DFT results

| compound | case | theory | smallest Si bond length, most stable domain-wall configuration [Å] | AIM charge of Si (Bader partitioning) at its optimal site at the domain wall [e] | minimum Si bond length in the lower-energy domain [Å] | Bader charge on Si in the energetically favoured domain [e] |
|---|---|---|---|---|---|---|
| Si-for-Al substitution at the (10-10) 180° domain wall of wurtzite-structure AlN | the zigzag inversion boundary IDB*, charge +1, one defect per 93 Å² of wall | r2SCAN+rVV10 | 1.76 | 3.16 | 1.77 | 3.15 |
| Si in place of Hf at the 180° domain wall on (010) in polar orthorhombic (Pca21) Hf0.5Zr0.5O2 | with the tetragonal pattern kept and the polar layers in register, cations ordered in planes that alternate along c, charge 0, defect at (0, 0, 0) of the non-polar parent's cell, one defect per 53 Å² of wall | r2SCAN+rVV10 | 1.67 | 3.30 | 1.67 | 3.30 |
| Si-doped 180° (100) domain wall (Si on the Hf site) in the polar orthorhombic Pca2_1 phase of HfO2 | with the tetragonal pattern kept and the polar layers in register, charge 0, defect at (0.5, 0, 0.5) of the non-polar parent's cell, one defect per 51 Å² of wall | r2SCAN+rVV10 | 1.67 | 3.30 | 1.70 | 3.28 |
| Si-doped 180° (100) domain wall (Si on the Zr site) in the polar orthorhombic Pca2_1 phase of ZrO2 | with the tetragonal pattern kept and the polar layers in register, charge 0, defect at (0, 0, 0) of the non-polar parent's cell, one defect per 51 Å² of wall | r2SCAN+rVV10 | 1.67 | 3.30 | 1.67 | 3.30 |